* indium gallium zinc oxide (P2/m, #10), nitrogen interstitial (N_i), Ga and Zn ordered in rows, charge +2, C1 symmetry, atom: the defect's N, with 2 O and 1 In as neighbours: r2SCAN meta-GGA (remark: further local modes may be missing) single-atom (Einstein) wavenumber (stiffest axis, with all other atoms held) 994 cm-1, single-atom (Einstein) wavenumber (middle axis, with all other atoms held) 791 cm-1, single-atom (Einstein) wavenumber (softest axis, with all other atoms held) 210 cm-1
* SiO2(101) (α-cristobalite, OCH3 coverage 4.9 nm⁻²), reaction OMe* + SiMe3(NMe2) → NMe2* + SiMe3(OMe) (SiMe3(NMe2) = (dimethylamino)trimethylsilane), 1.63 nm² cell, gas at 10 Pa: transition-state theory on ωB97M-V//r2SCAN+rVV10 (remark: r2SCAN+rVV10 missed its lab check on sticking probabilities; a lower, reacted state exists) log10 of the net rate per site in s⁻¹, ignoring competing reactions (150 °C) -19.2, log10 of the net rate per site in s⁻¹, ignoring competing reactions (250 °C) -16.5, log10 of the net rate per site in s⁻¹, ignoring competing reactions (350 °C) -14.6, log10 of the net rate per site in s⁻¹, ignoring competing reactions (450 °C) -13.2